Computed values

Ni5Si [Pmmn]; MACE-MPA-0 (machine-learned potential); frequency of the lowest Γ-point optical mode (negative values denote imaginary frequencies): 71.63 cm-1
Ti3AuAl2 [Cmmm]; GGA-PBEsol; frequency of the lowest Γ-point optical mode (negative values denote imaginary frequencies): 122.5 cm-1
GaAu6Mg5 [Immm]; MACE-MPA-0 (machine-learned potential); frequency of the lowest Γ-point optical mode (negative values denote imaginary frequencies): 29.24 cm-1
AuPtLaSi2 [P4/nmm]; GGA-PBEsol; frequency of the lowest Γ-point optical mode (negative values denote imaginary frequencies): 65.41 cm-1
Sn2Ca2AsP [P4mm]; PET-OMAD-S (machine-learned potential); frequency of the lowest Γ-point optical mode (negative values denote imaginary frequencies): 46.58 cm-1
ZnCu6Pt5 [Immm]; PET-OMat-S (machine-learned potential); frequency of the lowest Γ-point optical mode (negative values denote imaginary frequencies): 68.66 cm-1
Cu4NiCo [P3m1]; GGA-PBEsol; frequency of the lowest Γ-point optical mode (negative values denote imaginary frequencies): 63.40 cm-1
In5P2As3 [I-4m2]; GGA-PBEsol; frequency of the lowest Γ-point optical mode (negative values denote imaginary frequencies): 43.20 cm-1
Ru3Cu2O8 [C2/m]; GGA-PBEsol (remark: doubtful); frequency of the lowest Γ-point optical mode (negative values denote imaginary frequencies): 126.0 cm-1
CuScOS [R-3m]; MACE-MPA-0+D3(BJ) (machine-learned potential); frequency of the lowest Γ-point optical mode (negative values denote imaginary frequencies): 102.9 cm-1
Al5ZrSc2 [I4/mmm]; GGA-PBEsol; frequency of the lowest Γ-point optical mode (negative values denote imaginary frequencies): 155.2 cm-1
BiNbO4 (bismuth niobate) [I4_1/a]; MACE-MPA-0 (machine-learned potential); frequency of the lowest Γ-point optical mode (negative values denote imaginary frequencies): 65.34 cm-1
IrFeTi2 [P4/mmm]; r²SCAN; frequency of the lowest Γ-point optical mode (negative values denote imaginary frequencies): 141.8 cm-1
Pb2Na2S3 [C2/m]; GGA-PBEsol; frequency of the lowest Γ-point optical mode (negative values denote imaginary frequencies): 45.05 cm-1
AlAuCa [P4/nmm]; GGA-PBEsol; frequency of the lowest Γ-point optical mode (negative values denote imaginary frequencies): 66.81 cm-1
ZnEuSbF [P4/nmm]; GGA-PBEsol; frequency of the lowest Γ-point optical mode (negative values denote imaginary frequencies): 50.28 cm-1